First-principles data

Crystal & Symmetry & Case & Method & Calculated smallest valence-to-conduction band gap at the same k-point [eV] & experiment \\
\hline
trigonal Te & P3$_1$21, no. 152 & -1% uniaxial deformation along [0001] & HSE06 & 1.200 & unstrained Te (hexagonal, P3121): band gap 0.33 eV \\